Calculated properties

Task: estimate the r2SCAN+rVV10 result for the (11-26) surface of Bi2AsSe (R-3m).
Answer: surface energy 0.32 J/m2

Q: What does r2SCAN give for BaPt (P63/mmc)?
A: The density is 9.05 g/cm³, the energy above competing phases is -43 meV/atom, the cohesive energy is 4.75 eV/atom and the states at Fermi level is 0.25 per eV per atom.

Q: What does r2SCAN give for the (112) surface of WNi6Al (P4/mmm) (no spin)?
A: The surface energy is 2.21 J/m2.

Q: What does r2SCAN give for La2NiP2 (P63/mmc)?
A: The ratio of the second-greatest to the greatest of the three principal plasma energies is 1, the share of sunlight that a flat surface absorbs is 60 %, the transmittance of daylight through a film 10 nm thick is 35 %, the plasmonic quality −ε1/ε2 at 633 nm is 0.00, the reflectance at 633 nm is 46 % and the contrast of the reflectance between polarisations at 633 nm is 0 points.

Q: What does r2SCAN give for the (110) surface of ordered Mg0.4Cd0.6Se (Cmc21)?
A: The surface energy is 0.40 J/m2.

Task: estimate the r2SCAN+rVV10 result for Pb4SnTeS4 (R3m).
Answer: density 7.34 g/cm³, energy above competing phases 28 meV/atom and cohesive energy 3.65 eV/atom

Task: estimate the r2SCAN result for Au4Cd (I4/m).
Answer: energy of formation -0.12 eV/atom

Q: What does r2SCAN+U give for clinopyroxene NaMnGe2O6?
A: The shear modulus is 48 GPa and the Young's modulus is 122 GPa.